Crystal & Symmetry & System & Method & Remark & Result & experiment \\
\hline
hexagonal dipalladium silicide (10$\bar{1}$0) surface & - & 22.4 Å thick film & PBE & - & density of electronic states g(E) within roughly 0.2 eV on either side of the Fermi level 0.215 states/eV per atom & - \\
zirconium(IV) carbide (ZrC) & - & (001) surface slab, ~9 Å thick, outermost Zr replaced by Hf & RPBE & - & density of electronic states g(E) within roughly 0.2 eV on either side of the Fermi level 0.162 states/eV per atom & - \\
PtPdTe$_2$Se$_2$ & Pm, no. 6 & - & r2SCAN+rVV10 & - & density of electronic states g(E) within roughly 0.2 eV on either side of the Fermi level 0.399 states/eV per atom & - \\
GeNiSi & - & (110) film, about 8 Å thick & PBE & - & density of electronic states g(E) within roughly 0.2 eV on either side of the Fermi level 0.284 states/eV per atom & - \\
MnIrSi (0 1 0) surface & Pnma, no. 62 & 3.9 Å thick film & PBE & - & density of electronic states g(E) within roughly 0.2 eV on either side of the Fermi level 0.834 states/eV per atom; spin polarization ratio near the Fermi energy -42.24 %; maximum site-projected spin moment 3.754 μ_B & - \\
ZrSnTe (1 0 0) surface & P4/nmm, no. 129 & 10.3 Å thick film & PBEsol & - & density of electronic states g(E) within roughly 0.2 eV on either side of the Fermi level 0.450 states/eV per atom & - \\
NbMo & - & (100) surface slab, ~8 Å thick, outermost Mo replaced by Re & PBE & doubtful & density of electronic states g(E) within roughly 0.2 eV on either side of the Fermi level 0.965 states/eV per atom & - \\
In3GaTe4 & P-1 & (010) surface, 20.9 Å film & rev-vdW-DF2 & - & density of electronic states g(E) within roughly 0.2 eV on either side of the Fermi level 0.350 states/eV per atom & - \\
IrCuAl4 & I422 & - & LDA & - & density of electronic states g(E) within roughly 0.2 eV on either side of the Fermi level 0.392 states/eV per atom & - \\
CaCO & - & (100) film, about 9 Å thick, with Si for the outermost C & LDA & - & density of electronic states g(E) within roughly 0.2 eV on either side of the Fermi level 0.552 states/eV per atom & - \\
hcp hafnium metal (10$\bar{1}$0) surface & P6$_3$/mmc, no. 194 & 8.2 Å thick film & PBE & - & density of electronic states g(E) within roughly 0.2 eV on either side of the Fermi level 1.264 states/eV per atom & - \\
iron palladium (FePd) & R$\bar{3}$m, no. 166 & - & LDA & - & density of electronic states g(E) within roughly 0.2 eV on either side of the Fermi level 0.962 states/eV per atom; average band velocity magnitude at E$_F$ 3.568 10⁵ m/s; spin polarization ratio near the Fermi energy -70.37 %; maximum site-projected spin moment 2.953 μ_B & FePd (P4/mmm): ordered moment 2.9 μB (for Fe, neutron diffraction) \\
IrCuGe2 & Pnnm & - & optB88-vdW & - & density of electronic states g(E) within roughly 0.2 eV on either side of the Fermi level 0.364 states/eV per atom & - \\
FeNiB$_2$ (0 1 0) surface & Pmn2$_1$, no. 31 & 10.2 Å thick film & PBEsol & doubtful & density of electronic states g(E) within roughly 0.2 eV on either side of the Fermi level 0.654 states/eV per atom & - \\
AgAl$_3$ (0 1 0) surface & R$\bar{3}$m, no. 166 & 7.2 Å thick film & vdW-DF-C09 & - & density of electronic states g(E) within roughly 0.2 eV on either side of the Fermi level 0.300 states/eV per atom & - \\
HfTiSi$_2$ & Pmn2$_1$, no. 31 & - & PBEsol & - & density of electronic states g(E) within roughly 0.2 eV on either side of the Fermi level 0.276 states/eV per atom & - \\
Au & Fm-3m & (110) surface, 4.3 Å film & PBEsol & - & density of electronic states g(E) within roughly 0.2 eV on either side of the Fermi level 0.384 states/eV per atom & - \\
Ta$_2$PdS$_6$ & C2/m, no. 12 & - & rev-vdW-DF2 & - & density of electronic states g(E) within roughly 0.2 eV on either side of the Fermi level 0.132 states/eV per atom & - \\
TiGeSi (0 0 1) surface & C2/c, no. 15 & 10.8 Å thick film & vdW-DF2 & - & density of electronic states g(E) within roughly 0.2 eV on either side of the Fermi level 0.642 states/eV per atom & - \\
β-LiPb & Pm$\bar{3}$m, no. 221 & - & revPBE & - & density of electronic states g(E) within roughly 0.2 eV on either side of the Fermi level 0.341 states/eV per atom; average band velocity magnitude at E$_F$ 14.03 10⁵ m/s & - \\
wolfram (W) & - & (001) surface slab, thickness ≈ 8 Å & PBEsol & - & density of electronic states g(E) within roughly 0.2 eV on either side of the Fermi level 0.817 states/eV per atom & - \\
NbTi (1 0 0) surface & Cmmm, no. 65 & 6.4 Å thick film & PBEsol & - & density of electronic states g(E) within roughly 0.2 eV on either side of the Fermi level 1.385 states/eV per atom & - \\
Ga2NAs & R3m & - & LDA & - & density of electronic states g(E) within roughly 0.2 eV on either side of the Fermi level 0.133 states/eV per atom & - \\
NbMo$_5$ & Cmmm, no. 65 & - & LDA & - & density of electronic states g(E) within roughly 0.2 eV on either side of the Fermi level 0.527 states/eV per atom & - \\